First-principles data

trigonal vanadium disilicide [P3_212, trigonal] was studied in HSE03+SOC, where its density of states within about 0.4 eV of the Fermi level equals 0.353 states/eV per atom. Au [Fm-3m] was studied in r²SCAN, where its density of states within about 0.2 eV of the Fermi level equals 0.270 states/eV per atom and its mean Fermi velocity equals 14.26 10⁵ m/s. the (11-20) trigonal PdNiAuIn2 surface [P3m1, trigonal] (4.4 Å thick film) was studied in HSE, where its calculated band gap equals 0.00 eV. Within GGA-PBEsol, the (110) cubic TiMnPtAl surface [F-43m, cubic] (6.3 Å thick film) is found to have a largest spin moment on one atom of 3.343 μB. trigonal La6NiSn2 [P31m, trigonal] was studied in r²SCAN (remark: doubtful: the cell's symmetry or starting geometry may have kept it from a lower structure), where its density of states within about 0.4 eV of the Fermi level equals 1.085 states/eV per atom. The (001) surface of CdGa2SnO6 [C2/c] (8.3 Å film) was studied in GGA-PBEsol, where its surface energy equals 1.09 J/m². Within GGA-PBEsol, monoclinic Hg5Zn2Se2Te5 [Cm, monoclinic] is found to have a lattice constant a of 7.691 Å, a lattice constant b of 4.439 Å and a lattice constant c of 25.55 Å. Within HSEsol, neutral Ag on the Al site in orthorhombic Ca5Ag2Al [Fmmm, orthorhombic] (cell size N_atoms = 32) is found to have a density of states within about 0.4 eV of the Fermi level of 0.532 states/eV per atom. Within mBEEF, the (0001) hexagonal Mn3Ni surface [P6_3/mmc, hexagonal] (7.8 Å thick film) (remark: doubtful: it includes the strain energy of another functional's geometry) is found to have a surface energy of 2.86 J/m². the (10-11) rhombohedral PdPt2Sb2 surface [R-3m, rhombohedral] (10.3 Å thick film) was studied in SG4 (remark: doubtful), where its density of states within about 0.2 eV of the Fermi level equals 0.410 states/eV per atom. Within HSE, tetragonal Y2AuAg3 [P4mm, tetragonal] is found to have a density of states within about 0.2 eV of the Fermi level of 0.328 states/eV per atom. Within HSE, neutral Pt on the Sc site in rhombohedral ScPt4Al3 [R-3m, rhombohedral] (cell size N_atoms = 32) is found to have a density of states within about 0.4 eV of the Fermi level of 0.243 states/eV per atom. Y-site Ce (site 1 of 2) in C-type yttrium oxide (1-in-16 replacement) was studied in r²SCAN, where its calculated widest gap near the Fermi level equals 3.787 eV and its calculated gap between filled and empty levels equals 0.866 eV. In the lab, undoped Y2O3 (cubic, Ia-3) shows a band gap of 5.6 eV. The (001) surface of ScAlN2 [P4/nmm] (8.4 Å film) was studied in HSE, where its ionization energy equals 3.58 eV. the (100) orthorhombic KAu3Sn3 surface [Pmmn, orthorhombic] (4.7 Å thick film) was studied in GGA-PBEsol, where its surface energy equals 0.49 J/m². Within HSEsol, the (001) tetragonal Cs4RuO4 surface [I4/m, tetragonal] (11.8 Å thick film) (remark: not the ground state) is found to have a calculated band gap of 1.90 eV. cubic Cr12PdRh3 [Fm-3, cubic] was studied in PET-OMat-S (machine-learned potential), where its shear modulus (Hill average) equals 74.33 GPa, its Young's modulus (Hill average) equals 198.8 GPa, its highest zone-centre vibration of the computed cell equals 269.1 cm⁻¹, its energy of mixing from Cr3Rh and Cr3Pd in the Pm-3n structure equals -1.000 meV/atom, its Poisson's ratio (Hill average) equals 0.337 and its longitudinal speed of sound in a polycrystal equals 5.905 km/s. P substituting for O (4-fold site) in fergusonite LuNbO4 [C2/c] (6.25% P) was studied in r²SCAN, where its net spin moment of the cell equals 1 μB and its largest spin moment on one atom equals 0.454 μB. A (100) surface slab of Rb2PBr5 (slab thickness of about 12 Å, indexed in the ordered cell, Br atoms nearest the surface replaced with Cl) was studied in HSE12s, where its calculated band gap equals 3.12 eV. Within r²SCAN, W-site Al in orthorhombic HfWSi [Pnma, orthorhombic] (1-in-8 replacement) is found to have a density of states within about 0.4 eV of the Fermi level of 0.363 states/eV per atom. Within DD-RSH-CAM, tetragonal Ba2CdWO6 [I4/m, tetragonal] is found to have a calculated widest gap near the Fermi level of 5.755 eV and a calculated gap between filled and empty levels of 5.755 eV. Within DFT-LDA, the (010) surface of CoNi2Te2 [Ibam] (10.4 Å film) (remark: doubtful: it includes the strain energy of another functional's geometry) is found to have a surface energy of 0.57 J/m². Within MACE-MPA-0 (machine-learned potential), Mo2Ni [I4/mcm] is found to have a lowest optical phonon at the zone centre (negative if imaginary) of 76.86 cm⁻¹. Ru4Ir4Co [I4/mmm] was studied in GGA-PBEsol, where its lattice constant a equals 7.996 Å, its lattice constant c equals 3.751 Å, its density equals 17.06 g/cm³, its mean distance to the nearest neighbour equals 2.637 Å and its shortest distance between two atoms equals 2.618 Å.